Computed values

r2SCAN run on LaMgZnGe2 (No. 119) finished: interband ε2 (0.5 eV) = 29, interband ε2 (0.75 eV) = 23, interband ε2 (1 eV) = 22, interband ε2 (1.25 eV) = 19, interband ε2 (1.5 eV) = 17, interband ε2 (2 eV) = 24